Calculated properties

DFT-r2SCAN run on LiGaSn2O6 (R3) finished: formation energy per atom = -1.96 eV atom⁻¹
DFT (LDA) run on KGaGeSeS3 (P1, no. 1) finished: formation energy per atom = -0.77 eV atom⁻¹